Computed values

We ran optB88-vdW on As1 Au1 F4 (No. 65) and found that its hole effective mass (harmonic mean over directions) is 0.960 m_e.